Computed values

Calculations on C on B's site next to Si on B's site in BN (space group F-43m) (charge +1, spin 1/2, about Cs symmetry, nucleus: B with 4 N at 1.54 to 1.60 Å, 2.59 Å from the atom with the most spin, mean of 2 alike) with HSE (remark: this charge is never the stable one; in a test radical the isotropic part was over 25% off the all-electron value) yield an isotropic component of the boron-11 hyperfine interaction of 5.02 MHz and a ¹¹B anisotropic hyperfine constant b (A∥ = a + 2b) of 1.26 MHz.